Calculated properties

r2SCAN on r2SCAN+rVV10 geometries predicts that a surface Al atom (bonded to 3 O, and to N of the adsorbate; 0.3 Å above the adsorbate-free surface's top heavy atom) beside intact adsorbed NMe3 on clean (0001) face of Al$_2$O$_3$ in the alpha phase (surface coverage 0.73 nm⁻²) has an Al Bader charge (ground state) of 2.46 e and a QTAIM charge of Al in the presence of the core hole, including the hole's charge of 2.94 e.